Ni(CH3CH(CH3)NC(CH3)NC(CH3)CH3)(iPr-amd) adsorbed on Al-terminated NiAl(100), iPr-amd: N,N'-diisopropylacetamidinate by rev-vdW-DF2 => longest Ni-N bond length in the adsorbate 2.09 angstrom